We ran r2SCAN+D3(BJ) on hexagonal AgCu6In [P-6m2, no. 187] and found that its formation energy per atom is 0.03 eV per atom.
We ran r2SCAN+D3(BJ) on W3MoS4O4 [Pm] and found that its formation energy per atom is -1.49 eV per atom.
When trigonal LaAgCdSb2 [P3m1, no. 156] is calculated with HSE06, the formation energy per atom is -0.69 eV per atom.
We ran optB86b-vdW on Cs2Mg4Se3S [Amm2] (remark: doubtful: it includes the strain energy of another functional's geometry) and found that its formation energy per atom is -1.03 eV per atom.
We ran r2SCAN on hexagonal HfCuGe [P6_3/mmc, no. 194] and found that its formation energy per atom is -0.48 eV per atom.
We ran SevenNet-l3i5 (machine-learned potential) on monoclinic TaW2Ru [C2/m, no. 12] and found that its formation energy per atom is -0.10 eV per atom.
We ran RPA@r2SCAN on CsKH4N2 [Pm] (remark: doubtful: it includes the strain energy of another functional's geometry) and found that its formation energy per atom is -0.33 eV per atom.
We ran r2SCAN+SOC on TiTaC [I41md] and found that its formation energy per atom is -0.70 eV per atom.
We ran r2SCAN on CaCu2Zn3 [P6/mmm] and found that its formation energy per atom is -0.23 eV per atom.
When KGaH2 [Cmcm] is calculated with PET-OMAD-S (machine-learned potential), the formation energy per atom is -0.24 eV per atom.
We ran LDA on RbNaLiAs [R3m] (remark: doubtful: it includes the strain energy of another functional's geometry) and found that its formation energy per atom is -0.46 eV per atom.
When hexagonal HfNiC [P-62m, no. 189] is calculated with HSE06 (remark: doubtful: it includes the strain energy of another functional's geometry), the formation energy per atom is -0.38 eV per atom.
When trigonal Ga5AlN2Sb4 [P3m1, no. 156] is calculated with HSE06 (remark: doubtful: it includes the strain energy of another functional's geometry), the formation energy per atom is 0.13 eV per atom.
When tetragonal Mg2AuGaS4 [I-42m, no. 121] is calculated with PET-MAD-S 1.6 (machine-learned potential), the formation energy per atom is -1.07 eV per atom.
When tetragonal LaMnFeSi2 [I-4m2, no. 119] is calculated with MS1 (remark: doubtful: it includes the strain energy of another functional's geometry), the formation energy per atom is -0.45 eV per atom.
When trigonal Pd2Mg3 [P-3m1, no. 164] is calculated with HSE06, the formation energy per atom is -0.65 eV per atom.
When cubic Sn3As4 [P-43m, no. 215] is calculated with TPSS (remark: doubtful: it includes the strain energy of another functional's geometry), the formation energy per atom is -0.04 eV per atom.
When rhombohedral Sb4S3SeTe2 [R3m, no. 160] is calculated with vdW-DF3-opt2 (remark: doubtful: it includes the strain energy of another functional's geometry), the formation energy per atom is -0.23 eV per atom.
When Ti5Mo3 [P4/mmm] is calculated with r2SCAN+SOC, the formation energy per atom is -0.04 eV per atom.
When trigonal Mn6N [P-31m, no. 162] is calculated with r2SCAN+rVV10 (remark: doubtful: a missing or small moment may come from starting with too little spin, or none), the formation energy per atom is 0.19 eV per atom.
When monoclinic CuCd2InSe4 [Cm, no. 8] is calculated with BEEF-vdW, the formation energy per atom is -0.50 eV per atom.
We ran HSE06 on rhombohedral Au2InCuSb2 [R3m, no. 160] and found that its formation energy per atom is -0.02 eV per atom.
When trigonal TiPtS3Te [P3m1, no. 156] is calculated with LDA (remark: doubtful: it includes the strain energy of another functional's geometry), the formation energy per atom is -0.81 eV per atom.
When tetragonal Mg2Pt5Cu [I4/mmm, no. 139] is calculated with rMS-RPBEl (remark: doubtful: it includes the strain energy of another functional's geometry), the formation energy per atom is -0.57 eV per atom.